According to r2SCAN on HSE06 geometries, tantalum in an interstitial position (Ta$_{i}$) in 4H-silicon carbide (4H polytype, charge +2, spin 1/2, about Cs symmetry, nucleus: C with 4 Si at 1.86 to 2.06 Å and 1 Ta at 2.19 Å, 2.19 Å from the atom with the most spin, mean of 2 alike) (remark: in a test radical the isotropic part was over 25% off the all-electron value) has an isotropic HFCC for ¹³C of 5.00 MHz and a dipolar ¹³C hyperfine coupling constant T (A∥ = a$_{iso}$ + 2T) of 5.49 MHz.
According to r2SCAN, a Ga atom (bonded to 4 O; 3.61 Å from the defect) at an O vacancy holding one H (charge -1; as H on metal; the missing O was bonded to 2 Ga and 2 Zn; nearest metals Ga at 1.8 Å, Zn at 2.1 Å, Zn at 2.1 Å, Ga at 2.4 Å and Ga at 3.3 Å) in amorphous Ga-Zn oxide (Ga:Zn = 2:1) (remark: such values missed their lab check; a learned potential made the glass; metals trap two of the electrons; includes a lasting rearrangement of the glass) has a nuclear quadrupole coupling constant C_Q of ⁷¹Ga of 22.6 MHz and a quadrupolar asymmetry parameter η$_Q$ of 0.12.